Simulation summary

HfZrO4 in Pc, Al on Zr's site next to N on O's site, polar orthorhombic phase, Hf and Zr in alternate (001) planes, charge -1, spin 1/2, on the O site with 1 Hf and 2 Zr at a mean 2.11 Å, about C1 symmetry, nucleus: Zr with 6 O at 2.02 to 2.35 Å and 1 N at 2.25 Å, 2.25 Å from the atom with the most spin
functional: r²SCAN on HSE06 geometries
remark: the isotropic part lacks core polarization; in a test radical the isotropic part was over 25% off the all-electron value
⁹¹Zr dipolar hyperfine term T (A∥ = a_iso + 2T): -0.75 MHz

monoclinic ZrO2 in P21/c, Ga on Zr's site next to La on Zr's site, charge -1, spin 1/2, about C1 symmetry, nucleus: Zr with 7 O at 2.07 to 2.22 Å, 2.18 Å from the atom with the most spin
functional: DD-PBE0 on HSE06 geometries
remark: this charge is never the stable one; the isotropic part lacks core polarization
⁹¹Zr dipolar hyperfine term T (A∥ = a_iso + 2T): 0.27 MHz

zircon (ZrSiO4), nitrogen–nitrogen complex (N(O)–N(O)), charge +1, spin 1/2, about C1 symmetry, nucleus: Zr with 7 O at 2.10 to 2.29 Å and 1 N at 2.43 Å, 3.3 Å from the atom with the most spin
functional: r²SCAN on HSE06 geometries
remark: a lower, rearranged state exists; the isotropic part lacks core polarization; in a test radical the isotropic part was over 25% off the all-electron value
⁹¹Zr dipolar hyperfine term T (A∥ = a_iso + 2T): -5.62 MHz